First-principles data

SnSi₃ (Imm2, #44), uniaxial strain ε = +1.6% along [001] by mBEEF -> energy relative to the unstrained cell 2.381 meV/atom, uniaxial stress, positive in tension 2.146 GPa
chalcopyrite magnesium silicon arsenide (I-42d, #122), +3% biaxial (001) strain at constant perpendicular cell length by r2SCAN+D3(BJ) -> energy relative to the unstrained cell 18.98 meV/atom, mean in-plane stress, positive in tension 4.173 GPa
Ba₂BiSbO₆ (R-3, #148), under biaxial strain of +2% in the (0001) plane by PET-OMAD-S (machine-learned potential) -> energy relative to the unstrained cell 8.141 meV/atom, mean in-plane stress, positive in tension 4.133 GPa
Mg2Cd2HgSeTe4 (Cm), -3% biaxial strain in the (010) plane by SCAN+rVV10 -> energy relative to the unstrained cell 12.91 meV/atom, mean in-plane stress, positive in tension -1.959 GPa